compound & space group & system & functional & elastic strain energy [meV atom⁻¹] & applied uniaxial stress (σ > 0 for tension) [GPa] \\
\hline
Mg$_{3}$ZnO$_{4}$ & #187 & +2% strain applied along the [11$\bar{2}$0] axis & rigid-ion Morse (force field) & 0.673 & 0.942 \\